Computed values

- Ru(PF₃)₃* → Ru(PF₃)₂* + PF₃* on Ru(0001): optB88-vdW//rev-vdW-DF2 (remark: the same calculation in rev-vdW-DF2 missed its lab check; an earlier saddle may be higher) Ea from the adsorbed reactant 0.40 eV
- the reaction Al(C2H5)2(CH3O)* → Al(C2H5)2* + CH3O* on Al-terminated Al3Ta(110): optB88-vdW//rev-vdW-DF2 (remark: this method puts whole depositions too far uphill) reaction energy relative to isolated adsorbed species, without coadsorbate interactions 0.57 eV
- Ir(111), with a quarter layer of O in fcc hollows (2×2), C atom (bonded to 2 C and 2 Co) of intact adsorbed dicobalt hexacarbonyl tert-butylacetylene, coverage 0.98 per nm²: RPBE ΔSCF on r²SCAN+rVV10 geometries (remark: its lab check passed, but had no case like this; at best metastable, as a reacted form is lower) C 1s binding energy (referenced to the Fermi level, calibrated to one measured line) 284.02 eV
- amorphous In-Ga-Zn oxide (In:Ga:Zn = 10:1:1), O atom (bonded to 3 In and 1 Zn at 2.00 to 2.49 Å), defect-free, quenched sample 1: r2SCAN (remark: such values missed their lab check; a learned potential made the glass) nuclear quadrupole coupling constant C_Q of ¹⁷O 1.76 MHz, asymmetry parameter η of the electric field gradient tensor 0.51
- LaF₃(0001) slab, reaction La(acac)2* + F* + Sn(acac)2(g) → La(acac)3* + SnF(acac)(g) at a top La atom (originally bonded to 9 F), periodic surface cell, 1.33 nm² in area: RPBE//r²SCAN+rVV10 (remark: not checked against measurements; a state may be metastable) reaction energy of ligand uptake 1.47 eV
- *SiI₂ → *SiI + *I on the Ni/Si-terminated NiSi(111) facet: harmonic transition-state theory on rev-vdW-DF2 (remark: this method missed its lab check on barriers; the saddle has no imaginary mode on a rigid slab; the surface itself rearranges; the barrier may be too low, as DFT didn't follow the whole path) base-10 logarithm of the per-site reverse rate constant in s⁻¹ at 300 °C and unit coverages 4.7, log10 of the fraction of gas-phase collisions with the surface that lead to reaction at 300 °C 0.0
- C14 Laves phase LuRe₂, r2SCAN-relaxed structure: r²SCAN + spin-orbit coupling + Boltzmann transport with a constant mean free path (remark: not checked against measurements) orbital magnetoresistance with the field perpendicular to the current (three-axis average, field × mean free path = 100 T nm) 1.4 %, orbital magnetoresistance with the field perpendicular to the current (three-axis average, field × mean free path = 1000 T nm) 38 %, orbital magnetoresistance with field parallel to current (average of three axes, B times mean free path = 100 T nm) 0.34 %, orbital magnetoresistance with field parallel to current (average of three axes, B times mean free path = 1000 T nm) 7.5 %
- a-Si₃N₄ surface bearing 4.3 NH₂ groups and 4.3 NH groups per nm², (2,4-dimethylpentadienyl)(ethylcyclopentadienyl)ruthenium adsorbed on a full inhibitor layer of acetylacetone (enol) (bound by Hacac + NH2* → C5H7O2* + NH3; 3.4 per nm²), 1.16 nm² of surface per supercell: transition-state theory on rev-vdW-DF2//r²SCAN+rVV10 (remark: not checked against measurements; one patch of a glass that a learned potential made; the slab has a lower form; with estimated vibrations) log10 of the first-order rate constant for molecular desorption in s⁻¹ at 150 °C 12.4
- In-doped, O-deficient anatase TiO₂ (2 In_Ti + 1 V_O in 8 f.u.), space group P1, fully optimized lattice, most stable atomic arrangement found, axes referred to ideal anatase with a ≤ b: LDA (remark: not checked against measurements; the anatase cell is probably only metastable; the anatase cell is partly reconstructed; an anion lies between two sites, so this means little; includes local shifts around the defects) site-averaged Ti polar displacement δa 0.044 angstrom, b component of the average Ti polar displacement 0.001 angstrom, avg. Ti polar shift ∥ c 0.050 angstrom, ionic dipole moment per unit volume from formal charges 6.2 μC/cm2
- amorphous Ta₂O₅ surface with an OH density of 4.7 nm⁻², reaction O-H* + Ru(tmm)(CO)3 → O-Ru(CO)3(tmm·H)* (Ru(tmm)(CO)3 = tricarbonyl(trimethylenemethane)ruthenium) at a full inhibitor layer of bis(dimethylamino)dimethylsilane (bound by SiMe2(NMe2)2 + H* → SiC4H12N* + C2H7N; 3.1 per nm²), 1.27 nm² of surface per supercell: rev-vdW-DF2//r²SCAN+rVV10 (remark: not checked against measurements; from a constrained structure, not a true saddle; one patch of a glass that a learned potential made; the slab has a lower form; the true top may be higher) transition-state energy relative to the separated reactants 2.40 eV, ETS − EIS, with the adsorbed state as initial state (IS) 2.76 eV, ΔE‡ shift of the TS level by the inhibitor (inhibited − uninhibited, best site on each) 2.06 eV
- an adlayer of NH on Si-terminated Mo3Si(110), 1.35 nm² cell: rev-vdW-DF2 (remark: the surface itself rearranges) work function at an adsorbate density of 11.8 nm⁻² 3.18 eV, mean Bader partial charge summed over each adsorbate, at 11.8 adsorbates per square nanometer -1.27 e, work function at an adsorbate density of 13.3 nm⁻² 3.17 eV, mean Bader partial charge summed over each adsorbate, at 13.3 adsorbates per square nanometer -1.27 e, work function at an adsorbate density of 14.0 nm⁻² 3.20 eV, mean Bader partial charge summed over each adsorbate, at 14.0 adsorbates per square nanometer -1.25 e
- fluorinated (1̄11) facet of m-HfO₂ (θ_F = 18.3 nm⁻²), I atom (in HfI3; bonded to Hf; one of 3 alike) of reacted HfI4 (split into HfI3 (on F) and I (on Hf)), coverage 0.76 × 10¹⁴ cm⁻²: PBEsol ΔSCF on r²SCAN+rVV10 geometries (remark: not checked against measurements; the surface is metastable, as it has a lower form; other products may be lower) I 3d5/2 XPS chemical shift referenced to the I atom bonded to Hf in the free HfI₄ molecule -1.19 eV
- the reaction NH3* → NH2* + H* on Mo(111): optB88-vdW//rev-vdW-DF2 (remark: not checked against measurements) reaction energy relative to isolated adsorbed species, without coadsorbate interactions -0.70 eV
- isolated N⁰–W⁰ atom pair, lowest-lying state found, measured from the free-atom dissociation limit: scalar-relativistic PBE0 (remark: not checked against measurements) interatomic potential energy U(r) at r = 0.2 Å 8165.3 eV, interatomic potential energy U(r) at r = 0.25 Å 4984.7 eV, interatomic potential energy U(r) at r = 0.3 Å 3243.7 eV, interatomic potential energy U(r) at r = 0.35 Å 2176.4 eV, interatomic potential energy U(r) at r = 0.4 Å 1498.8 eV, interatomic potential energy U(r) at r = 0.45 Å 1061.8 eV
- near-interface Ge dangling bond backed by three Ge, GeO₂ on Ge(001), 0.9 Å into the Ge from interface 1, total charge 0, reaction: Ge-H + H′2 → Ge-H′ + HH′: RPBE (remark: one path at one site in one model; not checked against measurements) barrier for the forward reaction 2.72 eV, reverse activation energy 2.86 eV, reaction energy -0.13 eV
- amorphous SiO₂ surface with an OH density of 4.1 nm⁻², reaction [CH3O3S]* + HfCl4 → Cl* + [CH3O3S]HfCl3 at a full inhibitor layer of methanesulfonic acid (bound by MeSO3H + OH* → CH3SO3* + H2O; 3.4 per nm²), cell footprint 1.45 nm², gas pressure set to 10 Pa: transition-state theory on r²SCAN+rVV10 (remark: not checked against measurements; one patch of a glass that a learned potential made; the slab has a lower form; with estimated vibrations) Arrhenius Ea of the reaction from the adsorbed state at 250 °C 1.38 eV, log10 of the first-order pre-exponential factor for reaction of the adsorbed species in s⁻¹ at 250 °C 13.1, log10 of the first-order rate constant for reaction of the adsorbed species, in s⁻¹, at 250 °C -0.2, log10 of the rate constant of the reverse reaction in s⁻¹ at 250 °C 4.6, Ea,des of the gaseous product at 250 °C (Arrhenius) 1.21 eV, log10 of the product desorption prefactor in s⁻¹ (250 °C) 20.3